Y3TaO7(001) surface (Cmcm, orthorhombic), Y2O3 termination above 2 O, from the bulk band edges / DFT-r2SCAN / ionization potential 4.65 eV
YAl0.25V0.75O3 (Pnma, orthorhombic), randomly substituted solid solution / r²SCAN+U / formation energy -3.39 eV/atom
BaZrN2 (P4/nmm, tetragonal), v_N center, site 2c at 0.25 0.25 0.68 / r²SCAN with HSE06 band edges (remark: further charges may be stable) / zero phonon line (hole capture at charge +1) 1.18 eV / relaxation energy (hole capture at charge +1) 0.28 eV / mean phonon energy (hole capture at charge +1) 51 meV / lower bound on the Huang Rhys factor (hole capture at charge +1) 5.5 / classical barrier to nonradiative capture (hole capture at charge +1) 0.72 eV / emission peak if radiative (hole capture at charge +1) 0.90 eV
RaPb2I6 (C2/m, monoclinic) / r²SCAN+rVV10 / nearest neighbours (Pb–I) 3.23 Å / nearest neighbours (Ra–I) 3.48 Å
aluminum diboride (P6/mmm, hexagonal), neutral v_B center, B-rich / DFT-r2SCAN / formation energy 1.55 eV
Cu2CdGeTe2S2 (C2, monoclinic), N_S center, in the growth that favours it most / r²SCAN with HSE06 band edges / formation energy with Fermi level in mid gap 2.56 eV
NaAgF4(001) surface (I4/mcm, tetragonal), a half layer of Na termination above 2 F, from the bulk band edges / DFT-HSE06 / electron affinity 4.41 eV
HfZrO4 (P-1), N on O's site, site 2i at 0.43 0.17 0.34 / r²SCAN with HSE06 band edges (remark: further charges may be stable) / zero phonon line (electron capture at charge 0) 3.34 eV / relaxation energy (electron capture at charge 0) 1.17 eV / mean phonon energy (electron capture at charge 0) 52 meV / lower bound on the Huang Rhys factor (electron capture at charge 0) 22.4 / classical barrier to nonradiative capture (electron capture at charge 0) 1.00 eV / emission peak if radiative (electron capture at charge 0) 2.17 eV
SiO2 (C2/m), (130) surface, ending in O over Si, from the bulk band edges / DFT-HSE06 / ionization potential 9.44 eV [measured: SiO2 (amorphous): ionisation energy 9.4 eV]
copper thiophosphate (Pmn2_1, orthorhombic), Cu_i center, in the growth that favours it most / r²SCAN with HSE06 band edges (remark: further charges may be stable) / formation energy with Fermi level in mid gap 1.66 eV
Ba2AgTeO6 (I4/m), (112) surface, ending in O over O and O, from the bulk band edges / DFT-HSE06 / ionization potential 7.01 eV
Cu0.75Fe2.25Sn (P6_3/mmc, hexagonal), randomly substituted solid solution / DFT-r2SCAN / mean nearest neighbour distances (Fe–Fe) 2.66 Å / mean nearest neighbour distances (Fe–Cu) 2.72 Å / mean nearest neighbour distances (Fe–Sn) 2.77 Å / mean nearest neighbour distances (Cu–Cu) 2.67 Å / mean nearest neighbour distances (Cu–Sn) 2.73 Å
Sr3Ta2O8(11-1) surface (C2/c, monoclinic), Sr (out of SrO) termination above O (out of SrO) and O / DFT-r2SCAN / surface energy 0.63 J/m2
MgSe0.25Te0.75 (P6_3mc, hexagonal), randomly substituted solid solution / DFT-HSE06 / calculated band gap with spin-orbit coupling 2.93 eV / calculated gap bowing 1.57 eV / bowing with spin-orbit coupling 1.64 eV
cesium dodecahydro-closo-dodecaborate(110) surface (Fm-3, cubic), H termination above 2 H, B and B2H2 / DFT-r2SCAN / surface energy 0.11 J/m2
K2LiAlP2 (Ibam, orthorhombic), P_i center / r²SCAN with HSE06 band edges / unpaired electrons (charge +2) 1 / unpaired electrons (charge +1) 0.00 / unpaired electrons (charge 0) 1 / unpaired electrons (charge -1) 0.00
wurtzite aluminum nitride, interstitial Ge (Ge_i) diffusion, q = +4 / CCSD(T) embedded in RPA+ (remark: In r2SCAN a form with the displaced host atom further from the guest, or the host further rearranged, lies up to 0.5 eV below the lowest compact form; this method missed its lab check) / migration barrier (within the (0 0 1) plane) 2.65 eV
Cu2ZnSnTe3Se (Cm) / r²SCAN+rVV10 / volume 26.8 Å³/atom
Y3NbO7(-112) surface (P-1, triclinic), O termination above O and O, from the bulk band edges / DFT-HSE06 / electron affinity 2.94 eV
Sc3C4 (P4/mnc), (101) surface, ending in ScC over C (out of ScC) and C and, on the other side, ending in Sc (out of ScC) over C / DFT-r2SCAN / mean surface energy 1.67 J/m² / mean tensile surface stress averaged over directions 0.4 N/m
BaCaGa4O8 (Imm2, orthorhombic), self-trapped hole (STH) / DFT-r2SCAN / trapping energy 1.00 eV / level above valence band 2.68 eV / distortion energy 1.68 eV
GeAsTe2(111) surface (Pmmm, orthorhombic), a half layer of AsTe termination above GeTe / r²SCAN+rVV10 / outer atoms move out from slab middle (As) -0.42 Å / outer atoms move out from slab middle (Te) -0.04 Å
ordered zinc-blende SiGe, interstitial Sb (Sb_i) diffusion, q = +1 / CCSD(T) embedded in RPA+ (remark: In r2SCAN a form with the displaced host atom further from the guest, or the host further rearranged, lies up to 0.2 eV below the lowest compact form; In r2SCAN the search met a form with two or more host atoms on other elements' sites, 1.3 eV under the path's top; The region's orbitals weren't clearly set apart from the rest in both structures, so the two regions may not be alike; The program warned of embedding_orbital_count_uncertain) / migration barrier (in all three dimensions) 1.00 eV
BaSc2Si3O10 (P2_1/m, monoclinic), Sc_Ba center / DFT-HSE06 / transition level above valence band (+1/0) 4.56 eV / transition level below conduction band (+1/0) 2.27 eV / transition level above valence band (0/-2) 5.97 eV / transition level below conduction band (0/-2) 0.87 eV / transition level above valence band (-2/-3) 6.46 eV / transition level below conduction band (-2/-3) 0.38 eV